First-principles data

crystal, space group, case, functional, remark, result
beta-silicon nitride, -, "carbon substituting for silicon adjacent to a missing nitrogen atom (C_Si–v_N), charge +3, Cs symmetry, local vibrational mode: the highest of 2, mainly a stretch of N-C", RPBE at r²SCAN's lattice, -, ω_harm 1288 cm⁻¹
a-SiO2 (4.1 OH/nm²), -, "band of the O-H stretch of hydrogen-bonded OH bonded to Si (the lower in wavenumber of 2 such; one mode per cell) at the reacting site before the step O-H* + Hf(NEtMe)4 → O-Hf(NEtMe)3* + HNEtMe, 1.5 nm² supercell", r²SCAN+rVV10, "such values missed their lab check in r2SCAN+rVV10; one small patch, and a learned potential made the glass", harmonic vibrational wavenumber ν̃ 3443 cm⁻¹; harmonic frequency ω of the deuterated analog (D for H) 2510 cm⁻¹
"AlN(10-10), with one NH2 on each top Al and one H on each top N", -, "band of the antisymmetric Hf-N stretch of N bonded to two C and Hf (mixed with the rock of CH3 bonded to N; one mode per cell) at the reacting site after the step N-H* + Hf(NMe2)4 → N-Hf(NMe2)3* + HNMe2, 0.9 nm² cell", rev-vdW-DF2, "the product may have lower forms; less sure, as it couples to atoms that were held", harmonic vibrational wavenumber ν̃ 510 cm⁻¹
gallium nitride, -, "silicon substituting for gallium adjacent to a hydrogen interstitial (Si_Ga–H_i), charge 0, Cs symmetry, local vibrational mode: the 4th highest of 11", DFT-r2SCAN, may lie within the host's longitudinal optical band, ω_harm 764 cm⁻¹; harmonic frequency with the defect's ²⁸Si replaced by ³⁰Si 759 cm⁻¹; ν̃_harm (¹⁴N → ¹⁵N at an N 1.82 Å from the defect Si) 758 cm⁻¹
"hydroxylated monoclinic HfO2(-111), with 2.3 terminal OH and 2.3 bridging OH per nm²", -, "band of the bend of OH bonded to two Hf (the higher in wavenumber of 2 such; one mode per cell) at the reacting site after the step O-H* + SiMe3Cl → O-SiMe3* + HCl, 1.3 nm² cell", DFT-PBEsol, such values missed their lab check in r2SCAN+rVV10; the product may have lower forms, harmonic vibrational wavenumber ν̃ 1008 cm⁻¹
gaseous NF2Cl, -, name: chlorodifluoroamine, ωB97X-D3(BJ), -, "harmonic vibrational wavenumber (mode 1 of 6, in increasing order) 382 cm⁻¹; harmonic vibrational wavenumber (mode 2 of 6, in increasing order) 404 cm⁻¹; harmonic vibrational wavenumber (mode 3 of 6, in increasing order) 589 cm⁻¹; harmonic vibrational wavenumber (mode 4 of 6, in increasing order) 753 cm⁻¹; harmonic vibrational wavenumber (mode 5 of 6, in increasing order) 934 cm⁻¹; harmonic vibrational wavenumber (mode 6 of 6, in increasing order) 1012 cm⁻¹"
gaseous CoHF2, -, name: difluorohydridocobalt, ωB97X-D3(BJ), -, "harmonic vibrational wavenumber (mode 1 of 6, in increasing order) 193 cm⁻¹; harmonic vibrational wavenumber (mode 2 of 6, in increasing order) 212 cm⁻¹; harmonic vibrational wavenumber (mode 3 of 6, in increasing order) 619 cm⁻¹; harmonic vibrational wavenumber (mode 4 of 6, in increasing order) 658 cm⁻¹; harmonic vibrational wavenumber (mode 5 of 6, in increasing order) 795 cm⁻¹; harmonic vibrational wavenumber (mode 6 of 6, in increasing order) 2011 cm⁻¹"
"silicon (001) (clean, 2x1 reconstruction)", -, "band of the rock of PH2 bonded to Si (one mode per cell) at the reacting site after the step PH3(g) → PH2* + H* (at the two atoms of one dimer (bare Si and bare C)), 2.4 nm² supercell", rev-vdW-DF2, the product may have lower forms, harmonic vibrational wavenumber ν̃ 670 cm⁻¹
Ru(0001) (clean), -, "band of the symmetric Mo-O stretch of O bonded to Mo and Ru (one mode per cell) at the reacting site after the step MoO2Cl2 → MoO2Cl* + Cl*, 1.0 nm² supercell", rev-vdW-DF2, such values missed their lab check in r2SCAN+rVV10; the product may have lower forms, harmonic vibrational wavenumber ν̃ 763 cm⁻¹
HZO, Pc, "nitrogen substituting for oxygen adjacent to nitrogen substituting for oxygen (N_O–N_O), polar orthorhombic phase, Hf and Zr in alternate (001) planes, charge +4, at a 4-fold site of O, C1 symmetry, local vibrational mode: the only one, mainly a stretch of N-N", PBEsol at r²SCAN's lattice, "its lab check passed, but had no case like this", ω_harm 2114 cm⁻¹
otherwise H-terminated Ge(110), -, "band of the umbrella of SiH3 bonded to Ge (one mode per cell) at the reacting site before the step SiH3* → SiH* + H2(g) (at two bonded surface atoms (Ge-SiH3 and Ge-H)), 1.4 nm² supercell", rev-vdW-DF2, -, harmonic vibrational wavenumber ν̃ 827 cm⁻¹
gaseous TaCl2I⁺, -, "doublet, cation of: dichloroiodotantalum", ωB97X-D3(BJ), -, "harmonic vibrational wavenumber (mode 1 of 6, in increasing order) 29 cm⁻¹; harmonic vibrational wavenumber (mode 2 of 6, in increasing order) 77 cm⁻¹; harmonic vibrational wavenumber (mode 3 of 6, in increasing order) 99 cm⁻¹; harmonic vibrational wavenumber (mode 4 of 6, in increasing order) 267 cm⁻¹; harmonic vibrational wavenumber (mode 5 of 6, in increasing order) 463 cm⁻¹; harmonic vibrational wavenumber (mode 6 of 6, in increasing order) 480 cm⁻¹"
4H-silicon carbide, -, "interstitial carbon adjacent to interstitial carbon (C_i–C_i), 4H polytype, charge +2, Cs symmetry, local vibrational mode: the 2nd highest of 4", DFT-r2SCAN, -, ω_harm 1386 cm⁻¹; harmonic wavenumber for ¹²C → ¹³C isotopic substitution at both C sites of the defect 1361 cm⁻¹
tungstenite (tungsten disulfide), P6_3/mmc, "hydrogen interstitial (H_i), 2H polytype, at the measured lattice, charge 0, Cs symmetry, local vibrational mode: the 3rd highest of 4, a bend or wag of H across its bond to S", RPBE, -, ω_harm 519 cm⁻¹
sinoite (disilicon dinitride oxide), -, "phosphorus substituting for silicon adjacent to a hydrogen interstitial (P_Si–H_i), charge -2, C1 symmetry, local vibrational mode: the 2nd highest of 2, a bend or wag of H across its bond to N", DFT-r2SCAN, may depend on the cell's size and k-points, ω_harm 1365 cm⁻¹; ν̃_harm (¹⁴N → ¹⁵N at an N 1.07 Å from the defect H) 1359 cm⁻¹
hydroxylated wz-ZnO(0001) with 5.6 OH per nm² in bridging positions, -, "band of the O-H stretch of OH bonded to three Zn (2 modes per cell) at the reacting site before the step O-H* + SiMe3(NMe2) → O-SiMe3* + HNMe2, 1.1 nm² supercell", r²SCAN+rVV10, such values missed their lab check in r2SCAN+rVV10; the slab has an unscreened polarization field, intensity-weighted centroid of the harmonic frequencies 3799 cm⁻¹; fundamental frequency in the Morse oscillator model 3608 cm⁻¹; harmonic frequency ω of the deuterated analog (D for H) 2766 cm⁻¹